First-principles data

## 4H-SiC (No. 186), defect pair of vanadium replacing Si and Be replacing Si, 4H polytype, charge 0, spin 1/2, on the hexagonal site of Si and the quasi-cubic site of Si, about C1 symmetry, nucleus: Si with 4 C at 1.86 to 1.90 Å, 1.86 Å from the atom with the most spin, the 3rd highest in isotropic coupling's size of 3 such
r²SCAN on HSE06 geometries results
remark: the isotropic part lacks core polarization
isotropic ²⁹Si hyperfine coupling a: 23.2 MHz
axial ²⁹Si hyperfine coupling b (A∥ = a + 2b): 0.46 MHz

## diamond cubic Si, defect pair of a substitutional S dopant and a substitutional Pt dopant, charge 0, spin 1, about C3v symmetry, nucleus: Si with 4 Si at 2.35 to 2.36 Å, 6.05 Å from the atom with the most spin, mean of 3 alike
DD-PBE0 on HSE06 geometries results
remark: the ground state is unsure; sensitive to the k-mesh; rough, as it's sensitive to the k-mesh; the isotropic part lacks core polarization
isotropic ²⁹Si hyperfine coupling a: -4.56 MHz
axial ²⁹Si hyperfine coupling b (A∥ = a + 2b): -0.93 MHz